bare Si(100)-p(2×2), buckled-dimer reconstruction, reaction MgCp2 → Mg(C5H5)* + C5H5* (dissociative adsorption), 1.18 nm² cell by r2SCAN+rVV10 -> zero-point correction to the activation barrier (from an intermediate) -0.02 eV, zero-point vibrational contribution to the energy of the activated complex, relative to the separated reactants 0.00 eV, ΔE_ZPE of adsorption, prior to reaction 0.02 eV, ΔE_ZPE of the product state, referenced to the separated reactants 0.02 eV